DFT results

formula; symmetry; case; method; remark; result
monoclinic ZrO2; P21/c; Co on the Zr site (Co_Zr), net spin 4 μB at charge +1 and 5 μB at charge 0; HISS; "the same atoms are lower as another defect; the spin is unsure; such values missed their lab check"; vertical transition energy for radiative electron capture, initial charge state +1 3.64 eV
WSi2; I4/mmm; randomly placed interstitial O atoms, 12.2 per 100 lattice sites; DFT (PBEsol); -; "RMS atomic displacement from lattice sites 0.24 Å; largest principal strain against the perfect crystal at equal volume (in any cell, uncertain by up to 2 points) 2.6 %; mean coordination number (CN) of an interstitial with Si atoms 2.2; mean coordination number (CN) of an interstitial with W atoms 1.9"
amorphous mixed oxide of indium, gallium and zinc in the atomic proportions 1:1:2; -; "O atom (bonded to 2 In and 1 Ga; 3.29 Å from the defect) at an O vacancy (charge +2; the missing O was bonded to 1 In, 1 Ga and 2 Zn; nearest metals Zn at 2.4 Å, Zn at 2.4 Å, Ga at 2.6 Å, Zn at 3.3 Å and Ga at 3.4 Å)"; LAK on r2SCAN geometries; "such values missed their lab check; a learned potential made the glass; includes a lasting rearrangement of the glass; the sign means little, as η is near 1"; ¹⁷O quadrupole coupling C_Q (eQV_zz/h) 3.71 MHz
gaseous RuCpCl; -; name: chloro(cyclopentadienyl)ruthenium; B2GP-PLYP-D3(BJ)//ωB97X-D3(BJ); not checked against measurements; "vertical ionization energy 7.87 eV; adiabatic IE 7.67 eV; EA_vert 0.48 eV"
oxygen vacancy near the a-HfO2/a-InGaZn4O7 interface; -; 6.7 Å into the amorphous InGaZn4O7 from interface 1; r2SCAN meta-GGA; "one site in one model; one charge is only metastable; a lower structure may be missing; the same calculation in HSE06 missed its lab check"; (+2/+1) charge transition level above the VBM of amorphous InGaZn4O7 3.19 eV
an extra In atom in silicon-rich hydrogenated amorphous silicon nitride (SiN:H) with 13% H; -; charge +1, mean over cells; r2SCAN meta-GGA; the glass is a bond-switching model; "total spin moment at the initial state (IS) of the hop 0 μ_B; first-neighbor distance of In at the starting point of the migration path 2.45 Å; glass strain energy at the initial minimum of the migration path 0.24 eV"
wurtzite AlN with 29.2% Sc on the cation sublattice; -; stress-free, one quasi-random Al34Sc14N48 cell, single domain; r2SCAN+rVV10; -; "e33 2.32 C m⁻²; e31 -0.73 C m⁻²; e15 -0.26 C m⁻²; e31,eff of a substrate-clamped thin film -2.04 C m⁻²"
amorphous mixed oxide of indium, gallium and zinc in the atomic proportions 4:1:1; -; "O atom (of a hydroxyl; neighbours In at 2.12 Å (which has 6 O), In at 2.12 Å (5 O), In at 2.38 Å (6 O); H at 0.978 Å; 0.98 Å from the defect) at interstitial H (charge +1; as a hydroxyl; nearest metals In at 2.3 Å, In at 2.6 Å, Zn at 2.6 Å, In at 2.6 Å and In at 2.8 Å)"; HSE06 on r2SCAN geometries; "such values missed their lab check; a learned potential made the glass"; "¹⁷O quadrupole coupling C_Q (eQV_zz/h) -4.85 MHz; quadrupolar asymmetry 0.50"
hydroxylated (0001) face of hexagonal wurtzite ZnO with OH in bridging positions at 5.6 groups per nm²; -; reaction O-H* + SiMe3(NMe2) → O-SiMe3* + HNMe2 (SiMe3(NMe2) = (dimethylamino)trimethylsilane), 1.08 nm² cell; optB88-vdW//r2SCAN+rVV10; "not checked against measurements; the polar slab has an unscreened field"; "ΔE, separated reactants → adsorbed products -1.56 eV; ΔE, separated reactants → separated products -0.93 eV; reaction energy from the separated reactants to the separated products, with the surface annealed -1.01 eV; energy cost of desorbing the volatile by-product 0.63 eV"
MgCu2-type HfMo2; -; r2SCAN structure; HSE06 hybrid DFT; -; "G/A (ballistic) across (001) 0.575 ×10¹⁵ S/m²; G/A (ballistic) across (110) 0.582 ×10¹⁵ S/m²; G/A (ballistic) across (111) 0.572 ×10¹⁵ S/m²"
clean (110) surface of NiAl; -; N atom (bonded to H and 2 C, and to Al of the surface) of intact adsorbed HNEtMe, coverage 1.08 per nm²; RPBE ΔSCF on r2SCAN+rVV10 geometries; not checked against measurements; core-level N 1s binding-energy shift (relative to N bonded to H and 2 C in gaseous HNEtMe, after adding the adsorbate-free surface's work function) 0.20 eV
aqueous-phase Si–C scission by F⁻ in the Si(OH)3-CH2SiH3 cluster model of SiC or SiCO; -; 1 further explicit water, etchant at 1 mol/L, associative path; ωB97M-V/SMD//B3LYP-D4; "this method missed its lab check; the change with temperature is unreliable; B3LYP-D4 and ωB97M-V disagree, so the saddle may be misplaced; with so few waters the separated reactants lie too high, so the etchant seems too reactive"; "Gibbs free energy barrier at 80 °C (largest rise from the reactants or any preceding minimum) 103.1 kJ mol⁻¹; log10 of the Eyring rate constant per bond (s⁻¹) at 80 °C and 1 M etchant -2.4"